Simulation summary

1. Sr<sub>2</sub>OCN<sub>2</sub> (space group R-3m): HSE06 hybrid DFT theoretical electronic band gap 4.91 eV